{"formula": "Sr2CoNbO6", "sg": "Fm-3m", "xc": "HSE06", "computed widest gap near the Fermi level [eV]": 3.680, "computed gap between filled and empty levels [eV]": 3.680}
{"formula": "CaPtSiGe2", "sg": "I4mm", "case": "(100) facet, 13.1-Å-thick slab", "xc": "r2SCAN+SOC", "work function [eV]": 4.17}
{"formula": "Ba3NiO4", "sg": "R-3c", "case": "F-on-O substitution (next to 6 Ba), 1 out of 16", "xc": "r2SCAN", "computed widest gap near the Fermi level [eV]": 1.054, "computed gap between filled and empty levels [eV]": 0.000}
{"formula": "Fe2PdNi6", "case": "(001) film, about 7 Å thick (on the ordered crystal's own axes), with Co for the outermost Ni", "xc": "PBEsol", "net magnetic moment [μB per atom]": 1.38}
{"formula": "Sc2HfIr9", "sg": "P4/mmm", "case": "neutral O interstitial, vs. pure elements, 24 atoms/cell", "xc": "r2SCAN", "formation energy [eV]": -0.31}
{"formula": "BaMgAuSiGe", "sg": "C222_1", "xc": "LDA", "remark": "doubtful: it includes the strain energy of another functional's geometry", "formation energy [eV per atom]": -0.56}
{"formula": "MgZnS2", "sg": "Pnma", "case": "(001) facet, 13.7-Å-thick slab", "xc": "mBEEF", "remark": "doubtful: it includes the strain energy of another functional's geometry", "surface energy [J/m²]": 0.49}
{"formula": "breyite (CaSiO3)", "sg": "P-1", "case": "H substituting for O (site 1 of 9), 1 in 36", "xc": "SevenNet-l3i5 (machine-learned potential)", "substitution energy [eV]": 5.04}